PBE0-D3(BJ) run on gas-phase reaction Ge(hmds)2 + HF → GeF(hmds) + SiMe3(NHSiMe3), hmds: bis(trimethylsilyl)amido finished: size of the imaginary frequency along the reaction coordinate at the transition state = 384 cm^-1, interatomic distance between fluorine and hydrogen in the transition state, for the bond that breaks = 1.083 Å, interatomic distance between germanium and nitrogen in the transition state, for the bond that breaks = 2.051 Å, TS N-H bond distance (bond being made) = 1.370 Å, TS Ge-F bond distance (bond being made) = 2.343 Å
PBE0-D3(BJ) run on gas-phase reaction Ir(EtCp)(CO)2 + NH3 → Ir(NH2)(CO)2 + EtCpH finished: size of the imaginary frequency along the reaction coordinate at the transition state = 566 cm^-1, interatomic distance between nitrogen and hydrogen in the transition state, for the bond that breaks = 1.531 Å, interatomic distance between iridium and carbon in the transition state, for the bond that breaks = 3.180 Å, TS C-H bond distance (bond being made) = 1.223 Å, TS Ir-N bond distance (bond being made) = 2.062 Å
PBE0-D3(BJ) run on the gas-phase reaction SiMe3(NHSiMe3) + H2O → SiMe2(NHSiMe3)(OH) + CH4 finished: size of the imaginary frequency along the reaction coordinate at the transition state = 1243 cm^-1, interatomic distance between oxygen and hydrogen in the transition state, for the bond that breaks = 1.211 Å, interatomic distance between silicon and carbon in the transition state, for the bond that breaks = 2.246 Å, TS C-H bond distance (bond being made) = 1.376 Å, TS Si-O bond distance (bond being made) = 1.949 Å
PBE0-D3(BJ) run on the gas-phase reaction As(OEt)3 → AsH(OEt)2 + MeCHO finished: size of the imaginary frequency along the reaction coordinate at the transition state = 332 cm^-1, interatomic distance between carbon and hydrogen in the transition state, for the bond that breaks = 1.295 Å, interatomic distance between arsenic and oxygen in the transition state, for the bond that breaks = 2.197 Å, TS As-H bond distance (bond being made) = 1.804 Å
PBE0-D3(BJ) run on the gas-phase reaction Zr(OEt)4 + NH3 → Zr(NH2)(OEt)3 + EtOH finished: size of the imaginary frequency along the reaction coordinate at the transition state = 812 cm^-1, interatomic distance between nitrogen and hydrogen in the transition state, for the bond that breaks = 1.356 Å, interatomic distance between zirconium and oxygen in the transition state, for the bond that breaks = 2.275 Å, TS O-H bond distance (bond being made) = 1.147 Å, TS Zr-N bond distance (bond being made) = 2.254 Å
PBE0-D3(BJ) run on the gas-phase reaction SiMe2(NMe2)2 → SiHMe2(NMe2) + MeN=CH2 finished: size of the imaginary frequency along the reaction coordinate at the transition state = 613 cm^-1, interatomic distance between carbon and hydrogen in the transition state, for the bond that breaks = 1.461 Å, interatomic distance between silicon and nitrogen in the transition state, for the bond that breaks = 2.256 Å, TS Si-H bond distance (bond being made) = 1.662 Å
PBE0-D3(BJ) run on the gas-phase reaction Ir(acac)(CO)2 + H2 → IrH(CO)2 + Hacac, acac: acetylacetonato finished: size of the imaginary frequency along the reaction coordinate at the transition state = 265 cm^-1, length of the cleaving H-H bond at the saddle point = 0.856 Å, interatomic distance between iridium and oxygen in the transition state, for the bond that breaks = 2.784 Å, TS O-H bond distance (bond being made) = 1.666 Å, TS Ir-H bond distance (bond being made) = 1.792 Å
PBE0-D3(BJ) run on gas-phase reaction SeH(OH) → Se + H2O finished: size of the imaginary frequency along the reaction coordinate at the transition state = 1512 cm^-1, interatomic distance between selenium and hydrogen in the transition state, for the bond that breaks = 1.595 Å, interatomic distance between selenium and oxygen in the transition state, for the bond that breaks = 2.001 Å, TS O-H bond distance (bond being made) = 1.302 Å
PBE0-D3(BJ) run on the gas-phase reaction Mo(CH2CHCH2)4 → Mo(CH2CHCH2)2(CH2CHCH) + CH3CHCH2 finished: size of the transition state's single imaginary frequency = 533 cm^-1, C-H separation at the saddle point for the dissociating bond = 1.806 Å, Mo-C separation at the saddle point for the dissociating bond = 2.445 Å, C···H distance in the TS geometry (bond making) = 1.227 Å
PBE0-D3(BJ) run on gas-phase reaction Ti(OMe)3(OEt) → TiH(OMe)3 + MeCHO finished: size of the imaginary frequency along the reaction coordinate at the transition state = 117 cm^-1, interatomic distance between carbon and hydrogen in the transition state, for the bond that breaks = 2.133 Å, interatomic distance between titanium and oxygen in the transition state, for the bond that breaks = 2.533 Å, TS Ti-H bond distance (bond being made) = 1.740 Å
PBE0-D3(BJ) run on gas-phase reaction AlH2(OtBu) → AlH2(OH) + Me2C=CH2 finished: size of the imaginary frequency along the reaction coordinate at the transition state = 1616 cm^-1, interatomic distance between carbon and hydrogen in the transition state, for the bond that breaks = 1.283 Å, interatomic distance between oxygen and carbon in the transition state, for the bond that breaks = 2.088 Å, TS O-H bond distance (bond being made) = 1.365 Å
PBE0-D3(BJ) run on the gas-phase reaction Co(iPr-amd)3 + H2O → Co(OH)(iPr-amd)2 + HiPr-amd, iPr-amd: N,N'-diisopropylacetamidinato finished: size of the imaginary frequency along the reaction coordinate at the transition state = 134 cm^-1, interatomic distance between oxygen and hydrogen in the transition state, for the bond that breaks = 1.002 Å, interatomic distance between cobalt and nitrogen in the transition state, for the bond that breaks = 2.850 Å, TS N-H bond distance (bond being made) = 1.651 Å, TS Co-O bond distance (bond being made) = 2.777 Å
PBE0-D3(BJ) run on the gas-phase reaction ZnH(NMe2) → ZnH2 + MeN=CH2 finished: size of the imaginary frequency along the reaction coordinate at the transition state = 698 cm^-1, interatomic distance between carbon and hydrogen in the transition state, for the bond that breaks = 1.647 Å, interatomic distance between zinc and nitrogen in the transition state, for the bond that breaks = 2.068 Å, TS Zn-H bond distance (bond being made) = 1.678 Å
PBE0-D3(BJ) run on the gas-phase reaction Sb(OEt)3 → SbH(OEt)2 + MeCHO finished: size of the imaginary frequency along the reaction coordinate at the transition state = 502 cm^-1, interatomic distance between carbon and hydrogen in the transition state, for the bond that breaks = 1.453 Å, interatomic distance between antimony and oxygen in the transition state, for the bond that breaks = 2.388 Å, TS Sb-H bond distance (bond being made) = 1.881 Å
PBE0-D3(BJ) run on the gas-phase reaction WOCl4 + SiH4 → W(O)HCl3 + SiH3Cl finished: size of the imaginary frequency along the reaction coordinate at the transition state = 202 cm^-1, interatomic distance between silicon and hydrogen in the transition state, for the bond that breaks = 1.666 Å, interatomic distance between tungsten and chlorine in the transition state, for the bond that breaks = 2.583 Å, TS W-H bond distance (bond being made) = 1.817 Å, TS Cl-Si bond distance (bond being made) = 2.464 Å
PBE0-D3(BJ) run on gas-phase reaction TiF4 + H2O → TiF3(OH) + HF finished: size of the imaginary frequency along the reaction coordinate at the transition state = 616 cm^-1, interatomic distance between oxygen and hydrogen in the transition state, for the bond that breaks = 1.242 Å, interatomic distance between titanium and fluorine in the transition state, for the bond that breaks = 2.096 Å, TS F-H bond distance (bond being made) = 1.105 Å, TS Ti-O bond distance (bond being made) = 1.946 Å
PBE0-D3(BJ) run on gas-phase reaction Al(NiPr2)3 → Al(NHiPr)(NiPr2)2 + propene finished: size of the imaginary frequency along the reaction coordinate at the transition state = 1177 cm^-1, interatomic distance between carbon and hydrogen in the transition state, for the bond that breaks = 1.673 Å, interatomic distance between nitrogen and carbon in the transition state, for the bond that breaks = 1.556 Å, TS N-H bond distance (bond being made) = 1.162 Å
PBE0-D3(BJ) run on gas-phase reaction W(NMe2)6 + H2O → W(NMe2)5(OH) + HNMe2 finished: size of the imaginary frequency along the reaction coordinate at the transition state = 347 cm^-1, interatomic distance between oxygen and hydrogen in the transition state, for the bond that breaks = 1.265 Å, interatomic distance between tungsten and nitrogen in the transition state, for the bond that breaks = 2.349 Å, TS N-H bond distance (bond being made) = 1.166 Å, TS W-O bond distance (bond being made) = 2.574 Å
PBE0-D3(BJ) run on gas-phase reaction Al(CH3)BrCl → AlBr + CH3Cl finished: size of the transition state's single imaginary frequency = 766 cm^-1, Al-Cl separation at the saddle point for the dissociating bond = 2.302 Å, Al-C separation at the saddle point for the dissociating bond = 2.713 Å, C···Cl distance in the TS geometry (bond making) = 2.255 Å
PBE0-D3(BJ) run on gas-phase reaction GaH2(CF3) → GaH + CHF3 finished: size of the imaginary frequency along the reaction coordinate at the transition state = 1012 cm^-1, interatomic distance between gallium and hydrogen in the transition state, for the bond that breaks = 1.547 Å, interatomic distance between gallium and carbon in the transition state, for the bond that breaks = 2.470 Å, TS C-H bond distance (bond being made) = 1.824 Å
PBE0-D3(BJ) run on the gas-phase reaction SeH(SMe) → Se + MeSH finished: size of the imaginary frequency along the reaction coordinate at the transition state = 841 cm^-1, interatomic distance between selenium and hydrogen in the transition state, for the bond that breaks = 1.818 Å, interatomic distance between selenium and sulfur in the transition state, for the bond that breaks = 2.281 Å, TS S-H bond distance (bond being made) = 1.461 Å
PBE0-D3(BJ) run on gas-phase reaction Rh(Me-amd)(C2H4)2 + NH3 → Rh(NH2)(C2H4)2 + HMe-amd, Me-amd: N,N'-dimethylacetamidinato finished: size of the imaginary frequency along the reaction coordinate at the transition state = 1056 cm^-1, interatomic distance between nitrogen and hydrogen in the transition state, for the bond that breaks = 1.289 Å, interatomic distance between rhodium and nitrogen in the transition state, for the bond that breaks = 3.199 Å, TS N-H bond distance (bond being made) = 1.266 Å, TS Rh-N bond distance (bond being made) = 2.068 Å
ωB97M-V run on gas-phase reaction CoCl2(tmeda) + H2 → CoHCl(tmeda) + HCl, tmeda: tetramethylethylenediamine finished: size of the imaginary frequency along the reaction coordinate at the transition state = 380 cm^-1, length of the cleaving H-H bond at the saddle point = 1.067 Å, interatomic distance between cobalt and chlorine in the transition state, for the bond that breaks = 3.502 Å, TS Cl-H bond distance (bond being made) = 1.517 Å, TS Co-H bond distance (bond being made) = 1.654 Å
PBE0-D3(BJ) run on the gas-phase reaction MoOBr3 + NH3 → MoOBr2(NH2) + HBr finished: size of the imaginary frequency along the reaction coordinate at the transition state = 274 cm^-1, interatomic distance between nitrogen and hydrogen in the transition state, for the bond that breaks = 1.835 Å, interatomic distance between molybdenum and bromine in the transition state, for the bond that breaks = 2.972 Å, TS Br-H bond distance (bond being made) = 1.473 Å, TS Mo-N bond distance (bond being made) = 1.991 Å